Computed values

yttrium cobalt germanide (YCo2Ge2) (space group I4/mmm)
functional: PBEsol+DMFT
maximum long-time d-shell magnetic moment in the paramagnetic phase: 0.193 μB
largest instantaneous d-shell moment m_inst: 1.412 μB
quasiparticle mass enhancement: 1.342

Cr-Fe-Al compound CrFe5Al4 (space group P4/mmm), +0.75% strain applied along the [001] axis
functional: PBEsol+DMFT
maximum long-time d-shell magnetic moment in the paramagnetic phase: 0.577 μB
largest instantaneous d-shell moment m_inst: 2.008 μB
quasiparticle mass enhancement: 1.641

Co2Ni2GeSi (space group P4mm)
functional: PBEsol+DMFT
maximum long-time d-shell magnetic moment in the paramagnetic phase: 0.416 μB
largest instantaneous d-shell moment m_inst: 1.412 μB
quasiparticle mass enhancement: 1.576

nickel tungsten selenide (NiWSe4) (space group P2/c)
functional: PBEsol+DMFT
maximum long-time d-shell magnetic moment in the paramagnetic phase: 0.125 μB
largest instantaneous d-shell moment m_inst: 0.960 μB
quasiparticle mass enhancement: 1.124

CaRhBr6 (space group R-3)
functional: PBEsol+DMFT
maximum long-time d-shell magnetic moment in the paramagnetic phase: 0.208 μB
largest instantaneous d-shell moment m_inst: 1.258 μB
quasiparticle mass enhancement: 1.085

Ru2Ir4CoCu (space group C222)
functional: PBEsol+DMFT
maximum long-time d-shell magnetic moment in the paramagnetic phase: 0.462 μB
largest instantaneous d-shell moment m_inst: 1.574 μB
quasiparticle mass enhancement: 1.235

thallium manganese fluoride (Tl2MnF4) (space group I4/mmm), same cell size and shape as Cs2MnF4
functional: PBEsol+DMFT
maximum long-time d-shell magnetic moment in the paramagnetic phase: 4.908 μB
largest instantaneous d-shell moment m_inst: 4.917 μB

ordered Mo0.5W0.5N2 (space group P-6m2), ε_biax = +1% in the (11-20) plane
functional: PBEsol+DMFT
maximum long-time d-shell magnetic moment in the paramagnetic phase: 0.038 μB
largest instantaneous d-shell moment m_inst: 1.661 μB

Mn2InTaO6 (space group R3)
functional: PBEsol+DMFT
maximum long-time d-shell magnetic moment in the paramagnetic phase: 4.835 μB
largest instantaneous d-shell moment m_inst: 4.852 μB

Co-Ni compound CoNi (space group C2/m)
functional: PBEsol+DMFT
maximum long-time d-shell magnetic moment in the paramagnetic phase: 0.959 μB
largest instantaneous d-shell moment m_inst: 1.661 μB
quasiparticle mass enhancement: 2.352

HfCuIr2Co2Al2 (space group P-4m2), -3% biaxial strain in the (001) plane
functional: PBEsol+DMFT
maximum long-time d-shell magnetic moment in the paramagnetic phase: 0.291 μB
largest instantaneous d-shell moment m_inst: 1.415 μB
quasiparticle mass enhancement: 1.524

TiTa2GeC4 (space group R3m)
functional: PBEsol+DMFT
maximum long-time d-shell magnetic moment in the paramagnetic phase: 0.000 μB
largest instantaneous d-shell moment m_inst: 1.485 μB
quasiparticle mass enhancement: 1.026

Ir3Pd2Cu (space group P-3m1), at 3 GPa
functional: PBEsol+DMFT
maximum long-time d-shell magnetic moment in the paramagnetic phase: 0.054 μB
largest instantaneous d-shell moment m_inst: 0.761 μB
quasiparticle mass enhancement: 1.027

Fe-Co-Ni compound FeCo2Ni2 (space group R3m), ε_biax = +1.5% in the (0001) plane
functional: PBEsol+DMFT
maximum long-time d-shell magnetic moment in the paramagnetic phase: 1.680 μB
largest instantaneous d-shell moment m_inst: 2.335 μB
quasiparticle mass enhancement: 2.618

Mo-Co-Pt compound MoCo4Pt (space group F-43m)
functional: PBEsol+DMFT
maximum long-time d-shell magnetic moment in the paramagnetic phase: 0.490 μB
largest instantaneous d-shell moment m_inst: 1.799 μB
quasiparticle mass enhancement: 1.679

Heusler MnCo2Si (space group Fm-3m), biaxially strained by +2% in the (111) plane, cell otherwise fixed
functional: PBEsol+DMFT
maximum long-time d-shell magnetic moment in the paramagnetic phase: 3.358 μB
largest instantaneous d-shell moment m_inst: 3.547 μB